Computed values

- (11-20) rhombohedral HfTiCo2Sb2 surface [R3m], film thickness 6.3 Å: hybrid DFT (HSE06) ionization potential (IP) 4.3 eV
- C<sub>2</sub>NbSi [P6<sub>3</sub>mc], (10-10)-oriented surface, film thickness 13.7 Å: DFT (PBEsol) work function φ 3.5 eV
- β-NaFeO2-type MgN<sub>2</sub>Si, (010)-oriented surface, film thickness 9.7 Å: LAK ionization potential (IP) 5.7 eV
- tantalum tungsten carbide TaWC<sub>2</sub> [Pmm2]: WC electronic DOS in a window of about ±0.4 eV centered on the Fermi energy 0.542 states/eV per atom
- AlIn<sub>2</sub>P<sub>2</sub>Sb [P-3m1]: DFT (PBEsol) minimum optical phonon frequency ω<sub>min</sub> at the Γ point (imaginary modes negative) 66.55 cm⁻¹
- Al<sub>5</sub>As<sub>2</sub>P<sub>2</sub>Sb [Imm2], neutral P vacancy defect (VP) (site 2 of 2), 30-atom supercell, elemental reference states: PET-OMat-S (machine-learned potential) energy of formation 4.0 eV
- hcp Al, (10-10)-oriented surface, film thickness 9.8 Å: DFT (PBEsol) γ<sub>surf</sub> 1.0 J m-2; vs observed: Al (Fm-3m): mean surface energy = 1.1 J/m² (300 K, approximate)
- Na<sub>9</sub>PSb<sub>2</sub> [Immm]: DFT (r2SCAN) computed electronic band gap 1.2 eV
- Ta2GaC MAX phase [P63/mmc], N substituting for C, 1 in 8: LAK (remark: doubtful: it includes the strain energy of another functional's geometry) substitution energy E<sub>sub</sub> -0.1 eV
- titanium tantalum silicide TiTaSi<sub>4</sub> [C2/m], (110)-oriented surface, film thickness 10.2 Å: DFT (PBEsol) γ<sub>surf</sub> 1.9 J m-2
- lithium indium oxide LiInO<sub>2</sub> [I4<sub>1</sub>/amd], (110)-oriented surface, film thickness 9.2 Å: DFT (r2SCAN) γ<sub>surf</sub> 1.6 J m-2
- ZrVNi4 [C2/m], (100) surface, 3.9 Å film: DFT (PBEsol) γ<sub>surf</sub> 2.5 J m-2
- GeSiW [Cm]: optB88-vdW electronic DOS in a window of about ±0.4 eV centered on the Fermi energy 0.193 states/eV per atom
- rammelsbergite (NiAs2) [Pnnm], (100) surface, 4.7 Å film: DFT (PBE) (remark: doubtful) electronic DOS in a window of about ±0.2 eV centered on the Fermi energy 0.666 states/eV per atom
- indium aluminum gallium arsenide In<sub>4</sub>AlGaAs<sub>6</sub> [Cm]: DFT (PBEsol) average volume per atom 26 Å^3/atom
- zinc cadmium mercury sulfide Zn<sub>3</sub>Cd<sub>2</sub>HgS<sub>6</sub> [P1]: DFT (PBE) conduction-band effective mass 0.13 m_e
- CaI2 [Pnnm], (001) surface, 13.7 Å film: HSE06@PBE E<sub>vac</sub> − E<sub>CBM</sub> 2.0 eV
- rutile O<sub>2</sub>Sn, (001)-oriented surface, film thickness 4.8 Å: PBE0@PBE computed electronic band gap 2.8 eV; vs observed: bulk O2Sn (P42/mnm): band gap = 3.5 eV (approximate)
- Ga5PAs2Sb2 [R3m], (11-20) surface, 8.2 Å film: DFT (r2SCAN) mean nearest-neighbour distance 2.468 Å, extent of the slab's atomic coordinates along the surface normal 7.284 Å, shortest interatomic distance 2.317 Å
- iron boride Fe<sub>2</sub>B [I4/mcm], (101)-oriented surface, film thickness 6.4 Å: DFT (r2SCAN) electronic DOS in a window of about ±0.2 eV centered on the Fermi energy 0.416 states/eV per atom, spin polarization around the Fermi energy -18.54 %, highest spin magnetic moment among all atomic sites 2.694 Bohr magnetons
- copper tin oxide CuSnO<sub>2</sub> [P4mm], two-dimensional (2D) nanosheet, 2L: PBE+D3 (remark: doubtful) work function φ 5.3 eV
- scandium aluminum nitride Sc<sub>4</sub>AlN<sub>5</sub> [C2/m]: HSEsol computed electronic band gap 1.1 eV
- PbPt<sub>2</sub>S<sub>3</sub>Se<sub>5</sub>Sn, two-dimensional (2D) nanosheet: HSE03 (remark: doubtful) E<sub>vac</sub> − E<sub>CBM</sub> 5.3 eV
- 2H-MoSe<sub>2</sub> [P6<sub>3</sub>/mmc], Bi at the Mo position (BiMo), 1-in-8 replacement: r2SCAN+D3(BJ) cell length a 3.411 Å, lattice constant c 12.81 Å, average nearest-neighbor distance at the 6-coordinate dopant site 2.742 Å, volumetric strain based on volume per atom 5.154 %
- Ga2AlAs2Sb [Pmn21], (100) surface, 4.1 Å film: DFT (PBEsol) mean nearest-neighbour distance 2.447 Å, extent of the slab's atomic coordinates along the surface normal 2.958 Å, shortest interatomic distance 2.404 Å
- Hg<sub>3</sub>Mg<sub>3</sub>S<sub>2</sub>Se<sub>4</sub> [Cm]: PBE+D3(BJ) (remark: doubtful: it includes the strain energy of another functional's geometry) E<sub>form</sub> -0.7 eV/atom
- BaO<sub>6</sub>SnSrTi [F-43m]: DFT (r2SCAN) E<sub>form</sub> -2.9 eV/atom
- magnesium lead iodide MgPb<sub>3</sub>I<sub>8</sub> [P2/m], two-dimensional (2D) nanosheet, 2L: PBEsol+D3 E<sub>vac</sub> − E<sub>CBM</sub> 3.5 eV
- CuPt-ordered InGaSb2 [R3m]: DFT (r2SCAN) cell length a 4.488 Å, lattice constant c 22.09 Å
- CdSbS2Br [C2/m], Bi substituting for Cd (next to 4 Br and 2 S), 1 in 6: DFT (r2SCAN) substitution energy E<sub>sub</sub> 1.8 eV
- BiSeCl [Pnma], (010) surface, 6.2 Å film: DFT (PBE) γ<sub>surf</sub> 0.3 J m-2
- Ag3In2BiO6 [C2/m], (010) surface, 15.3 Å film: DFT (PBEsol) γ<sub>surf</sub> 0.8 J m-2